First-principles data

Task: estimate the DFT-r2SCAN result for Br$_{\mathrm{i}}$ migration in W (Pm$\bar{3}$n, #223) (highest saddle point for 3D diffusion, Br coordinated by 5 W, host W displaced from lattice sites).
Answer: minimum Br-W distance 2.22 angstrom, d(Br–V_W) with the vacancy at the nearest ideal W site 1.35 angstrom and jump length λ of the bromine atom 2.53 angstrom